When the reaction Zr(CH3CH(CH2)CH3)F3* → ZrF3* + CH3CH(CH2)CH3* on Al-terminated D023-ZrAl3(110) is calculated with r2SCAN+rVV10//rev-vdW-DF2 (remark: this method puts whole depositions too far uphill), the reaction energy (each species adsorbed separately) is 0.66 eV.

We ran rev-vdW-DF2 on Hf(NH)I₄(a) → HfI₄(a) + NH(a), HfN(100), Hf/N termination (remark: this method puts whole depositions too far uphill) and found that its reaction energy (each species adsorbed separately) is 0.81 eV.

When the reaction SiH3* + H* → SiH4(g) (recombinative desorption) at two neighbouring top atoms (Al-SiH3 and Al-H) on otherwise H-covered AlN(0001) (H on three top atoms in four, 1.00 nm² cell) is calculated with HSE06-D3(BJ)//r2SCAN+rVV10 (remark: not checked against measurements), the reaction energy (to the separated products) is 3.37 eV.

When the reaction O-Ta(NMe2)4* → O-TaH(NMe2)3* + MeN=CH2 (β-hydride elimination; following O-H* + Ta(NMe2)5 → O-Ta(NMe2)4* + HNMe2; the grafted Ta is bonded to one O of the surface) on OH-terminated α-cristobalite SiO₂(101) with 4.9 OH nm⁻² as single silanols (1.63 nm² supercell) is calculated with HSE06-D3(BJ)//r2SCAN+rVV10 with a ωB97M-V cluster correction (remark: not checked against measurements), the reaction energy (to the separated products) is 2.13 eV, the reaction energy (to the adsorbed products, before desorption) is 1.61 eV and the desorption energy of the gaseous product is 0.52 eV.

When N₂H₄* → 2 NH₂* on acac-precovered Mo(110) (2.3 acac/nm²) (1.75 nm² cell, acac: acetylacetonate) is calculated with RPBE//rev-vdW-DF2 (remark: not checked against measurements; the layer rearranges into a lower form than its reference; the layer has a lower arrangement that the search missed), the reaction energy (each species adsorbed separately) is -2.29 eV.

When the etch step *GeF2 + *O + HF(g) + H2O(g) → *GeF2-F + *O-H + H2O(g) (HF splitting its H-F bond over GeF2 and O, with H2O as the proton's relay) on fluorinated rutile GeO2(110), with 5.6 terminal F and 5.6 bridging F per nm² (at a site with one Ge that starts bonded to O at 1.84, O at 1.84, O at 1.86, O at 1.86, F at 1.92 and F at 1.92 Å, 1.07 nm² cell) is calculated with HSE06-D3(BJ)//r2SCAN+rVV10 (remark: not checked against measurements; other bonds change too; sensitive to the slab's thickness), the reaction energy (from the separated reactants to the separated products) is 1.30 eV.

We ran optB88-vdW//rev-vdW-DF2 on the reaction Rh(acac)(cod)* → Rh(cyclo[CH2CH2CHCHCH2CHCHCH])(acac)* + H* on Rh(211) (acac: acetylacetonate, cod: 1,5-cyclooctadiene) (remark: this method puts whole depositions too far uphill; an adsorbate's ring lies on the surface, and has nearly left its metal) and found that its reaction energy (each species adsorbed separately) is -0.80 eV.

When the reaction CH2C(CH2)N* → CH2C(CH)N* + H* on Al/Cu-terminated η2-CuAl(001) (axes b < c < a) is calculated with RPBE//rev-vdW-DF2 (remark: not checked against measurements; the surface itself rearranges), the reaction energy (each species adsorbed separately) is 1.22 eV.

We ran r2SCAN+rVV10//rev-vdW-DF2 on SiClF(ads) → SiCl(ads) + F(ads) on HfSi(210) (Si termination, b < c < a setting) (remark: not checked against measurements) and found that its reaction energy (each species adsorbed separately) is -0.11 eV.

We ran rev-vdW-DF2//r2SCAN+rVV10 on the ligand transfer F* + TiCl4 → Cl* + TiFCl3, which hands Cl to a top Ga atom (originally bonded to 3 N and 3 F) on GaN(0001) with 75 % F coverage relative to top-layer Ga (1.40 nm² surface cell) (remark: not checked against measurements; other bonds change too; the polar slab has an unscreened field) and found that its reaction energy (from the most strongly bound state found to the separated products) is 2.18 eV.

We ran HSE06-D3(BJ)//r2SCAN+rVV10 with a ωB97M-V cluster correction on the etch step (*N)2SiF2 + HCl(g) → (*N)SiClF2 + *NH (HCl breaking the Si-N back bond; once the site has reacted with 1 HF) on β-Si3N4(10-10) with 4.5 NH2 and 4.5 NH per nm² (1.32 nm² cell) (remark: not checked against measurements) and found that its reaction energy (from the separated reactants to the product) is -0.42 eV.

We ran optB88-vdW//rev-vdW-DF2 on N₂H₄* dissociation to 2 NH₂* on the Ru(0001) surface covered with 5.9 C₂H₅ per nm² (surface cell area 1.02 nm²) (remark: not checked against measurements) and found that its reaction energy (each species adsorbed separately) is -1.66 eV.